compound; space group; method; coherence fraction κ_C/(κ_P + κ_C) at 300 K from r2SCAN BTE calculations [%]; κ_L anisotropy (max/min) at 300 K from the r²SCAN phonon BTE; lowest principal lattice thermal conductivity at 300 K from the phonon Boltzmann equation with r2SCAN force constants [W/(m·K)]; average phonon linewidth-to-frequency ratio at 300 K from the Boltzmann transport equation with r2SCAN [%]; r²SCAN+rVV10 κ_l,avg at T = 300 K [W/(m·K)]
NaAlO2; Pna21; Boltzmann equation in r2SCAN+rVV10; 5.57; 1.47; 7.75; 1.70; 9.4
SiAsSe; P-1; Boltzmann equation in r2SCAN+rVV10; 1.01; 12.63; 1.05; 1.05; 6.48